Simulation summary

## trigonal NiPtFe (P3m1, trigonal), biaxial ε$_∥$ = -0.5%, (0001) plane
MACE-MPA-0 (machine-learned potential) results
elastic strain energy: 0.772 meV per atom
mean in-plane normal stress in the tension-positive convention: -1.893 GPa

## trigonal ZnCdS$_2$ (P3m1, trigonal), biaxial ε$_∥$ = -1.2%, (10-10) plane
PET-OMat-S (machine-learned potential) results
elastic strain energy: 2.117 meV per atom
mean in-plane normal stress in the tension-positive convention: -1.221 GPa

## monoclinic Fe$_3$P$_2$O$_{10}$ (C2/m, monoclinic), +2% uniaxial strain parallel to [100]
MACE-MPA-0 (machine-learned potential) results
elastic strain energy: 1.792 meV per atom
axial stress under uniaxial loading (tensile positive): 2.372 GPa

## tetragonal Fe$_3$Mn (P4/mmm, tetragonal), biaxial ε$_∥$ = -2%, (110) plane
MEAM (force field) results
elastic strain energy: 6.081 meV per atom
mean in-plane normal stress in the tension-positive convention: -3.897 GPa

## Mg7La (P4/mmm), +2% biaxial strain in the (001) plane, other dimensions held
PBE+SOC results
remark: doubtful: it includes the strain energy of another functional's geometry
elastic strain energy: -0.094 meV per atom

## orthorhombic Co$_5$Rh$_2$Ru$_2$Ta$_3$ (Pmm2, orthorhombic), biaxial ε$_∥$ = -3%, (001) plane
MACE-MPA-0 (machine-learned potential) results
elastic strain energy: 29.47 meV per atom
mean in-plane normal stress in the tension-positive convention: -12.47 GPa

## cubic titanium dioxide (Fd-3m, cubic), biaxial ε$_∥$ = +3%, (001) plane
rigid-ion Morse (force field) results
elastic strain energy: 8.205 meV per atom
mean in-plane normal stress in the tension-positive convention: 1.876 GPa

## monoclinic Ba$_4$P$_2$FCl (C2/m, monoclinic), biaxial ε$_∥$ = -0.5%, (010) plane
DFT (PBEsol) results
elastic strain energy: 0.307 meV per atom
mean in-plane normal stress in the tension-positive convention: -0.261 GPa